{"formula": "short-circuited Cr(001)/PbZr0.5Ti0.5O3(001)/Cr(001) capacitor with a tetragonal P4mm film", "case": "16 cation planes thick, ending in (Zr,Ti)O2 below and PbO above, ordered alloy, bcc Cr strained to fit the film, abrupt single-domain model, polarized away from the top interface", "xc": "LDA on r2SCAN+rVV10 geometries", "remark": "not checked against measurements; sensitive to spin; carriers spilled into the film in r2SCAN+rVV10, so barriers and fields reflect a pinned band edge, not the interface", "internal electric field along the film normal (positive along the polarization) [MV/cm]": -0.8}
{"formula": "short-circuited Al(001)/PbZr0.5Ti0.5O3(001)/Al(001) capacitor with a tetragonal P4mm film", "case": "16 cation planes thick, ending in (Zr,Ti)O2 below and PbO above, ordered alloy, fcc Al strained to fit the film, abrupt single-domain model, polarized toward the top interface", "xc": "TASK on r2SCAN+rVV10 geometries", "remark": "not checked against measurements; an electrode reconstructed; carriers spilled into the film in r2SCAN+rVV10, so barriers and fields reflect a pinned band edge, not the interface", "internal electric field along the film normal (positive along the polarization) [MV/cm]": 3.9}
{"formula": "a shorted capacitor of wurtzite Al0.67Sc0.33N (0001) between Ti-ended TiN(111) electrodes", "case": "8 cation planes thick, ordered alloy with zigzag chains of the rarer cation, rock-salt TiN strained to fit the film, abrupt single-domain model, with Pt in place of the metal of the electrode's first plane at its top interface, polarized away from the top interface", "xc": "r2SCAN+rVV10", "remark": "not checked against measurements; the electrode is strained by up to 5.6%; an electrode reconstructed", "internal electric field along the film normal (positive along the polarization) [MV/cm]": 0.2}
{"formula": "ferroelectric orthorhombic (Pca2_1) Hf0.5Zr0.5O2(111) sandwiched between short-circuited Rh(111) electrodes", "case": "6 cation planes thick, ordered alloy, fcc Rh strained to fit the film, abrupt single-domain model, polarization counted from cubic fluorite, with 1/2 O removed for each outermost cation at its top interface, polarized toward the top interface", "xc": "RPBE on r2SCAN+rVV10 geometries", "remark": "not checked against measurements", "internal electric field along the film normal (positive along the polarization) [MV/cm]": -0.7}
{"formula": "short-circuited Rh(001)/KNbO3(001)/Rh(001) capacitor with a tetragonal P4mm film", "case": "16 cation planes thick, ending in NbO2 below and KO above, fcc Rh strained to fit the film, abrupt single-domain model, polarized toward the top interface, reached by spontaneous reversal from the opposite polarity", "xc": "LDA on r2SCAN+rVV10 geometries", "remark": "not checked against measurements; a band edge is near the Fermi level in r2SCAN+rVV10, so carriers may spill into the film", "internal electric field along the film normal (positive along the polarization) [MV/cm]": -0.4}
{"formula": "ferroelectric orthorhombic (Pca2_1) Hf0.5Zr0.5O2(111) sandwiched between short-circuited Pt(111) electrodes", "case": "6 cation planes thick, ordered alloy, fcc Pt strained to fit the film, abrupt single-domain model, polarization counted from cubic fluorite, with Nb in place of all the outermost cations and 1/2 O added for each outermost cation at its top interface, polarized toward the top interface", "xc": "TASK on r2SCAN+rVV10 geometries", "remark": "not checked against measurements; an electrode reconstructed; rough, as the potential in the film isn't linear; the film became distorted at an interface", "internal electric field along the film normal (positive along the polarization) [MV/cm]": -4.0}
{"formula": "ferroelectric Pca2_1 ZrO2(111) film sandwiched between Ru(0001) electrodes under short-circuit conditions", "case": "6 cation planes thick, hcp Ru strained to fit the film, abrupt single-domain model, polarization counted from cubic fluorite, with 1/2 H added for each outermost cation at its top interface, polarized toward the top interface", "xc": "PBEsol on r2SCAN+rVV10 geometries", "remark": "not checked against measurements", "internal electric field along the film normal (positive along the polarization) [MV/cm]": 0.5}
{"formula": "ferroelectric orthorhombic (Pca2_1) Hf0.5Zr0.5O2(111) sandwiched between short-circuited Ir(111) electrodes", "case": "6 cation planes thick, ordered alloy, fcc Ir strained to fit the film, abrupt single-domain model, polarization counted from cubic fluorite, with 1/2 O removed for each outermost cation at its top interface, polarized toward the top interface", "xc": "PBEsol on r2SCAN+rVV10 geometries", "remark": "not checked against measurements", "internal electric field along the film normal (positive along the polarization) [MV/cm]": -0.6}
{"formula": "short-circuited TiN(111)/Pca2_1-Hf0.5Zr0.5O2(001)/TiN(111) heterostructure with each electrode terminated by its Ti plane", "case": "8 cation planes thick, ordered alloy, rock-salt TiN strained to fit the film, abrupt single-domain model, polarization counted from cubic fluorite, with Mo in place of the metal of the electrode's first plane at its top interface, polarized toward the top interface", "xc": "RPBE on r2SCAN+rVV10 geometries", "remark": "not checked against measurements", "internal electric field along the film normal (positive along the polarization) [MV/cm]": 5.2}
{"formula": "a shorted capacitor of polar (Pca21) Hf0.5Zr0.5O2 (001) between Si-ended CoSi2(001) electrodes", "case": "8 cation planes thick, ordered alloy, fluorite-type CoSi2 strained to fit the film, abrupt single-domain model, polarization counted from cubic fluorite, with 1/2 O removed and 1/2 N added for each outermost cation at its top interface, polarized away from the top interface", "xc": "r2SCAN+rVV10", "remark": "not checked against measurements; the electrode is strained by up to 5.1%", "internal electric field along the film normal (positive along the polarization) [MV/cm]": 0.0}
{"formula": "ferroelectric Pca2_1 HfO2(111) film sandwiched between Ru(0001) electrodes under short-circuit conditions", "case": "6 cation planes thick, hcp Ru strained to fit the film, abrupt single-domain model, polarization counted from cubic fluorite, with 1/2 N added for each outermost cation at its top interface, polarized away from the top interface", "xc": "r2SCAN+rVV10", "remark": "not checked against measurements", "internal electric field along the film normal (positive along the polarization) [MV/cm]": -1.2}
{"formula": "short-circuited ZrN(111)/wz-Al0.75Y0.25N(0001)/ZrN(111) heterostructure with each electrode terminated by its N plane", "case": "8 cation planes thick, ordered alloy with zigzag chains of the rarer cation, rock-salt ZrN strained to fit the film, single domain", "xc": "r2SCAN+rVV10", "remark": "not checked against measurements; an electrode reconstructed; an interface reacted", "internal electric field along the film normal (positive along the polarization) [MV/cm]": -4.6}
{"formula": "short-circuited RuO2(100)/Pca2_1-Hf0.5Zr0.5O2(001)/RuO2(100) heterostructure with each electrode terminated by its O plane", "case": "8 cation planes thick, ordered alloy, rutile RuO2 strained to fit the film, abrupt single-domain model, polarization counted from cubic fluorite, with 1/2 O removed and 1/2 N added for each outermost cation at its top interface, polarized toward the top interface", "xc": "RPBE on r2SCAN+rVV10 geometries", "remark": "not checked against measurements; an electrode reconstructed; the film became distorted at an interface", "internal electric field along the film normal (positive along the polarization) [MV/cm]": -9.5}
{"formula": "short-circuited TiN(111)/Pca2_1-ZrO2(001)/TiN(111) heterostructure with each electrode terminated by its Ti plane", "case": "10 cation planes thick, rock-salt TiN strained to fit the film, abrupt single-domain model, polarization counted from cubic fluorite", "xc": "TASK on r2SCAN+rVV10 geometries", "remark": "not checked against measurements; a band edge is near the Fermi level in r2SCAN+rVV10, so carriers may spill into the film", "internal electric field along the film normal (positive along the polarization) [MV/cm]": -4.2}
{"formula": "polar Pca2_1 Hf0.5Zr0.5O2(001) slab between two RuAl(110) electrodes held at the same potential", "case": "8 cation planes thick, ordered alloy, CsCl-type RuAl strained to fit the film, abrupt single-domain model, polarization counted from cubic fluorite, with 1/2 O added and 1/2 H added for each outermost cation at its top interface, polarized away from the top interface", "xc": "TASK on r2SCAN+rVV10 geometries", "remark": "not checked against measurements", "internal electric field along the film normal (positive along the polarization) [MV/cm]": 0.4}
{"formula": "short-circuited TiN(111)/Pca2_1-HfO2(001)/TiN(111) heterostructure with each electrode terminated by its Ti plane", "case": "8 cation planes thick, rock-salt TiN strained to fit the film, abrupt single-domain model, polarization counted from cubic fluorite, with 1/2 O added and 1/2 H added for each outermost cation at its top interface, polarized toward the top interface", "xc": "RPBE on r2SCAN+rVV10 geometries", "remark": "not checked against measurements", "internal electric field along the film normal (positive along the polarization) [MV/cm]": 0.4}
{"formula": "a shorted capacitor of tetragonal (P42/nmc) Hf0.5Zr0.5O2 (100) between Ni(001) electrodes", "case": "8 cation planes thick, ordered alloy, clamped to the polar phase's lattice, pseudocubic indices, fourfold axis in the plane along the polar phase's long axis, fcc Ni strained to fit the film, abrupt single-domain model", "xc": "RPBE on r2SCAN+rVV10 geometries", "remark": "not checked against measurements", "OOP electric field magnitude in the film [MV/cm]": 0.0}
{"formula": "ferroelectric Pca2_1 Hf0.5Zr0.5O2(001) film sandwiched between W(110) electrodes under short-circuit conditions", "case": "8 cation planes thick, ordered alloy, bcc W strained to fit the film, abrupt single-domain model, polarization counted from cubic fluorite, with Mo in place of the metal of the electrode's first plane at its top interface, polarized away from the top interface", "xc": "RPBE on r2SCAN+rVV10 geometries", "remark": "not checked against measurements", "internal electric field along the film normal (positive along the polarization) [MV/cm]": 2.2}
{"formula": "short-circuited Cu(001)/PbTiO3(001)/Cu(001) capacitor with a tetragonal P4mm film", "case": "16 cation planes thick, ending in TiO2 below and PbO above, fcc Cu strained to fit the film, abrupt single-domain model, polarized toward the top interface", "xc": "LDA on r2SCAN+rVV10 geometries", "remark": "not checked against measurements; the electrode is strained by up to 8.7%; a band edge is near the Fermi level in r2SCAN+rVV10, so carriers may spill into the film", "internal electric field along the film normal (positive along the polarization) [MV/cm]": -2.2}
{"formula": "(0001)-oriented wurtzite Al0.67Sc0.33N between shorted (111)-oriented platinum electrodes", "case": "8 cation planes thick, ordered alloy with zigzag chains of the rarer cation, fcc Pt strained to fit the film, abrupt single-domain model, with Mo in place of the metal of the electrode's first plane at its top interface, polarized toward the top interface", "xc": "TASK on r2SCAN+rVV10 geometries", "remark": "not checked against measurements; an electrode reconstructed", "internal electric field along the film normal (positive along the polarization) [MV/cm]": -2.4}
{"formula": "ferroelectric Pca2_1 HfO2(001) film sandwiched between Mo(110) electrodes under short-circuit conditions", "case": "8 cation planes thick, bcc Mo strained to fit the film, abrupt single-domain model, polarization counted from cubic fluorite", "xc": "LDA on r2SCAN+rVV10 geometries", "remark": "not checked against measurements", "internal electric field along the film normal (positive along the polarization) [MV/cm]": 2.4}
{"formula": "a shorted capacitor of tetragonal (P42/nmc) ZrO2 (100) between Ir(110) electrodes", "case": "8 cation planes thick, clamped to the polar phase's lattice, pseudocubic indices, fourfold axis in the plane along the polar phase's long axis, fcc Ir strained to fit the film, abrupt single-domain model", "xc": "LDA on r2SCAN+rVV10 geometries", "remark": "not checked against measurements", "OOP electric field magnitude in the film [MV/cm]": 0.4}
{"formula": "short-circuited HfN(111)/wz-ZnO(0001)/HfN(111) heterostructure with each electrode terminated by its N plane", "case": "8 cation planes thick, rock-salt HfN strained to fit the film, abrupt single-domain model", "xc": "PBEsol on r2SCAN+rVV10 geometries", "remark": "not checked against measurements; an electrode reconstructed; sensitive to the k-mesh; carriers spilled into the film in r2SCAN+rVV10, so barriers and fields reflect a pinned band edge, not the interface", "internal electric field along the film normal (positive along the polarization) [MV/cm]": 4.6}
{"formula": "short-circuited TaN(111)/Pca2_1-Hf0.5Zr0.5O2(001)/TaN(111) heterostructure with each electrode terminated by its Ta plane", "case": "8 cation planes thick, ordered alloy, rock-salt TaN strained to fit the film, abrupt single-domain model, polarization counted from cubic fluorite, with 1/2 H added for each outermost cation at its top interface, polarized toward the top interface", "xc": "LDA on r2SCAN+rVV10 geometries", "remark": "not checked against measurements; an electrode reconstructed", "internal electric field along the film normal (positive along the polarization) [MV/cm]": 0.2}